formula & system & theory & remark & result \\
\hline
O vacancy near the interface of m-HfO$_2$(001) on a-SiO$_2$ & 2.5 Å from interface 1 on the m-HfO$_2$ side, 4-fold Hf-coordinated site & HSE & one site in one model & total spin magnetisation in charge state -2 0.00 μ_B; closest Hf–Hf distance across the vacancy at charge -2 3.11 Å \\
amorphous multicomponent oxide with In, Ga and Zn cations in a mole ratio of 1:3:6 & H atom (of a hydroxyl; nearest O at 0.990 and 1.90 Å; its O has Zn at 2.00 Å (which has 4 O), Zn at 2.12 Å (5 O), Zn at 2.19 Å (5 O)) at interstitial H (charge +1; as a hydroxyl; nearest metals Zn at 2.4 Å, Zn at 2.5 Å, Zn at 2.6 Å, Zn at 2.8 Å and Zn at 2.9 Å) & LAK on r²SCAN geometries & such values missed their lab check, which had only other elements; a learned potential made the glass; includes a lasting rearrangement of the glass & C_Q(²H) 0.222 MHz; EFG asymmetry parameter η 0.01 \\